We ran r²SCAN on Pd6MnNiS8 (space group P2/m) (-0.5% uniaxial strain along [100]) and found that its N(E) within ~0.4 eV of EF is 0.258 states/eV per atom, its spin polarization around the Fermi energy is 4.12 %, its largest single-site spin moment (m_max) is 3.991 μ_B, its energy relative to the unstrained structure is 0.125 meV/atom and its σ_uniaxial (tensile > 0) is -0.484 GPa.

When Sc2Co9Ga (space group No. 123) is calculated with LDA, the N(E) within ~0.4 eV of EF is 1.655 states/eV per atom, the spin polarization around the Fermi energy is -20.96 % and the largest single-site spin moment (m_max) is 0.890 μ_B.

We ran LAK on HfSe (space group Cmcm) and found that its N(E) within ~0.4 eV of EF is 0.297 states/eV per atom.

We ran PBEsol on Nb4WCr3N4 (space group No. 38) (-0.5% [100] uniaxial strain) and found that its N(E) within ~0.4 eV of EF is 0.373 states/eV per atom, its energy relative to the unstrained structure is 0.440 meV/atom and its σ_uniaxial (tensile > 0) is -2.311 GPa.

When MnF3 (space group No. 221) (NSP calculation) is calculated with r²SCAN, the N(E) within ~0.4 eV of EF is 1.263 states/eV per atom.

When Ni5AgIn9 (space group No. 157) (under biaxial strain of +2% in the (0001) plane, other dimensions fixed) is calculated with HSE06, the N(E) within ~0.4 eV of EF is 0.253 states/eV per atom and the average in-plane normal stress (+ tensile, − compressive) is 4.067 GPa.

When FeCoPd4Ni10 (space group C2/m) is calculated with optB86b-vdW, the N(E) within ~0.4 eV of EF is 1.299 states/eV per atom, the spin polarization around the Fermi energy is -50.32 % and the largest single-site spin moment (m_max) is 2.679 μ_B.

We ran PBEsol on MoPt2Al4 (space group No. 166) (constrained to the CrPt2Al4 lattice) and found that its N(E) within ~0.4 eV of EF is 0.645 states/eV per atom, its VRH shear modulus G is 78.58 GPa, its VRH-averaged elastic modulus E is 206.8 GPa, its elastic stiffness constant C11 is 303.4 GPa, its elastic stiffness constant C12 is 134.0 GPa and its elastic stiffness constant C13 is 128.8 GPa.

When Ca3ZrTiRuO9 (space group No. 38) is calculated with r²SCAN, the N(E) within ~0.4 eV of EF is 0.124 states/eV per atom, the spin polarization around the Fermi energy is -90.34 % and the largest single-site spin moment (m_max) is 1.254 μ_B.

When ZrNbW4Cr2N4 (space group I4mm) (-1.2% uniaxial strain along [001]) is calculated with OFR2, the N(E) within ~0.4 eV of EF is 0.356 states/eV per atom.

When MgHf2Ni9 (space group P4/mmm) (+0.8% biaxial strain in the (001) plane) is calculated with BEEF-vdW, the N(E) within ~0.4 eV of EF is 0.812 states/eV per atom, the spin polarization around the Fermi energy is -19.77 % and the largest single-site spin moment (m_max) is 0.344 μ_B.

We ran HSE06 on La3TiSb5 (space group No. 193) (remark: doubtful) and found that its N(E) within ~0.4 eV of EF is 0.258 states/eV per atom.

We ran PBEsol on TaSnSi4CGe5 (space group R3) and found that its N(E) within ~0.4 eV of EF is 0.431 states/eV per atom.

We ran WC on Hf3CN2 (space group No. 12) (ordered, space group C2/m, 50% unlike pairs) and found that its N(E) within ~0.4 eV of EF is 0.262 states/eV per atom.

When MnSe (space group No. 194) (up-up-down-down antiferromagnetic order) is calculated with PBEsol, the N(E) within ~0.4 eV of EF is 0.722 states/eV per atom, the largest single-site spin moment (m_max) is 3.624 μ_B and the ΔE vs. the calculation with initially parallel spins is -38.86 meV per Mn atom.

We ran LDA on ZrTa5B6 (space group No. 12) ((001) biaxial strain, ε = +2%) and found that its N(E) within ~0.4 eV of EF is 0.217 states/eV per atom.